{"compound": "a-GeSe", "system": "reaction Ge-Se + HCl → Ge-Cl + H-Se of one molecule with one Ge-Se bond, at one 2.4 Å bond picked as typical, with the attacked Ge bonded to 2 Se and 2 Ge, and the leaving Se to 2 Ge at an angle of 96° to the bond, at the transition state", "method": "r2SCAN+rVV10", "remark": "a learned potential made the glass; other bonds change too; the highest of 2 saddles; the attacked bond doesn't fully break", "distance from the attacked Ge to the leaving Se [Å]": 2.64, "distance from the attacked Ge to the molecule's Cl [Å]": 2.82, "distance from the molecule's Cl to the transferred H [Å]": 2.40, "distance from the leaving Se to the transferred H [Å]": 1.48}
{"compound": "a-GeSe2", "system": "reaction Ge-Se + HBr → Ge-Br + H-Se of one molecule with one Ge-Se bond, at one 2.36 Å bond picked as typical, with the attacked Ge bonded to 4 Se, and the leaving Se to 2 Ge at an angle of 102° to the bond, with the molecule beside it, before it reacts", "method": "r2SCAN+rVV10", "remark": "a learned potential made the glass", "distance from the attacked Ge to the leaving Se [Å]": 2.36, "distance from the attacked Ge to the molecule's Br [Å]": 3.60, "distance from the molecule's Br to the transferred H [Å]": 1.51, "distance from the leaving Se to the transferred H [Å]": 3.78}